Computed values

| crystal | space group | case | method | remark | result |
|---|---|---|---|---|---|
| rutile-structured TiO2 with Ti-site co-substitution of 1 In and 1 V per 16-f.u. supercell | - | most stable arrangement identified, unstressed, Cm (No. 8), ideal rutile frame with a ≤ b, mechanically clamped monodomain at 0 K | GGA-PBEsol | the same calculation in r2SCAN+rVV10 missed its lab check; the cell is polar, so this may be a frozen ferroelectric's response; undoped rutile TiO2 comes out much too soft | lowest principal static k-value 156; intermediate principal component of the diagonalized static dielectric tensor 164; ε_static (largest eigenvalue) 213 |
| BN | F-43m | S on N's site next to interstitial H, charge +1, spin 1/2, about Cs symmetry, nucleus: N with 4 B at 1.52 to 1.58 Å, 3.92 Å from the atom with the most spin | HSE | this charge is never the stable one | integrated p spin density inside the atomic PAW sphere 0.008 electrons |
| hexagonal lanthanum(III) oxide | P-3m1 | Si_La, charge +1, nearly C3v symmetry, local vibrational mode: the highest of 3, 2-fold degenerate | HSE06 at r2SCAN's lattice | its lab check passed, but had no case like this | harmonic vibrational wavenumber 879 cm⁻¹ |
| hydroxylated bixbyite Y2O3(111) surface with 3.1 bridging OH/nm² | - | band of the symmetric Mo-O stretch of O bonded to Mo and Y (one mode per cell) at the reacting site after the step O-H* + MoO2Cl2 → O-MoO2Cl* + HCl, lateral cell size 1.9 nm² | GGA-PBEsol | not checked against measurements; the product may have lower forms | per-cell infrared absorption intensity for light polarized normal to the surface 75 km/mol |
| silicon cluster Si(SiH3)(OH)2-H: Si-H cleavage by acid hydrolysis with aqueous H3O⁺ | - | microsolvated by 3 additional H2O, c(etchant) = 1 mol/L, direct path without an adduct | r2SCAN-D4/SMD//B3LYP-D4 | this method missed its lab check; probably too high, as the hydronium must stay beside the bond | ΔG_RC relative to isolated reactants (T = 25 °C) 23.6 kJ/mol; Gibbs free energy of activation for Si–O bond formation, Si–H bond cleavage and 2 H transfers at 25 °C relative to the separated reactants 91.3 kJ/mol; ΔG(separated reactants → product complex) at 25 °C -53.4 kJ/mol |
| clean, distorted cubic TaN(100) surface | - | C atom (bonded to 2 F and C, and to Ta of the surface; C-F 1.38 to 1.42 Å, C-C 1.53 Å, C-surface Ta 2.27 Å) of intact adsorbed hexafluorobutadiene, surface coverage 0.65 nm⁻² | PBEsol ΔSCF on r2SCAN+rVV10 geometries | not checked against measurements; the thin slab distorts; the surface is metastable, as it has a lower form; the slab is probably too thin, so it may be 0.4 eV off; at best metastable, as a reacted form is lower | C 1s CLS (reference: C bonded to 2 F and C in C4F6 gas, adsorbate-free surface WF added) -4.32 eV |
| a single Si adatom on bare WC(0001), ending in W | - | - | rev-vdW-DF2 | the same calculation in r2SCAN+rVV10 missed its lab check on barriers | adatom migration barrier for hopping in the most favorable direction 0.417 eV |
| Re diffusion along the Σ7 (21-30)[0001] symmetric tilt grain boundary in hcp Ru | - | - | r²SCAN | this method missed its lab check | energy penalty for substitutional occupancy by Re relative to its most stable state there 0.00 eV; relative energy of the substitutional Re–vacancy pair on Ru sites, referenced to the most stable Re state there 1.22 eV; ΔE of the Re interstitial or interstitialcy vs. the most stable Re configuration there 1.33 eV |